Calculated properties

We ran PET-OMat-S+D3(BJ) (machine-learned potential) on AlGa2Te3 [C2/m] and found that its shear modulus (VRH average) is 14.51 GPa, its VRH-averaged elastic modulus E is 36.25 GPa and its isotropic Poisson ratio (VRH) is 0.249.

When Ca2ScSe3 [Immm] is calculated with r2SCAN+SOC, the atomic volume is 24 A^3/atom.

When Cd2MgO6W [R3] (+1.5% shear strain between [0001] and [11-20]) is calculated with GGA-PBEsol, the min. optical phonon freq. at Γ (imag. as negative) is 40.01 1/cm, the mean clamped-ion dielectric constant is 5.524 and the long-wavelength index of refraction (isotropic average) is 2.350.

We ran HSE on AlAuO2 [Pna21] and found that its atomic volume is 14 A^3/atom.

When Pb2MgSSe2 [Imm2] (+0.75% uniaxial strain along [100]) is calculated with r²SCAN, the theoretical energy band gap is 0.9 eV.

When B4NP2As [Pmm2] is calculated with GGA-PBEsol, the formation enthalpy is -0.2 eV atom⁻¹.

We ran rVV10 on Pt3S2Se3Te [Cm] and found that its density of states within about 0.2 eV of the Fermi energy is 0.224 states/eV per atom, its shear modulus (VRH average) is 29.96 GPa, its VRH-averaged elastic modulus E is 75.02 GPa and its isotropic Poisson ratio (VRH) is 0.252.

When ordered Cd0.75Hg0.25Pt [I4/mmm] (on the lattice of Cd3Pt4Zn) is calculated with PET-OMAD-S (machine-learned potential) (remark: without LO-TO splitting), the maximum zone-center phonon frequency (no LO-TO splitting) is 194 1/cm.

When BeZnSe2 [R3m] is calculated with GGA-PBEsol (remark: doubtful: it relaxed to a cell whose proportions differ from the given one's by over 8%), the total (electronic + ionic) dielectric constant is 9.

When Ga3BNAs3 [Pmm2] is calculated with r²SCAN, the atomic volume is 17 A^3/atom.

When WTi4C5 [P-6m2] is calculated with GGA-PBEsol, the atomic volume is 10 A^3/atom.

We ran PET-OMAD-S (machine-learned potential) on Ni2Ti [Fd-3m] (+1.6% uniaxial strain along [001], other dimensions held) and found that its min. optical phonon freq. at Γ (imag. as negative) is 29.00 1/cm.

We ran revTPSS on ScTaO4 [Cmmm] (remark: doubtful) and found that its electron effective mass is 0.88 mₑ.

We ran r2SCAN+D3(BJ) on MgRh5 [R32] (at 12 GPa) and found that its density of states within about 0.2 eV of the Fermi energy is 1.262 states/eV per atom.

When Br6GePbTl2 [R3] is calculated with GGA-PBEsol, the atomic volume is 34 A^3/atom.

We ran r2SCAN+rVV10+SOC on ClI5Rb2Zr [I4mm] and found that its atomic volume is 40 A^3/atom.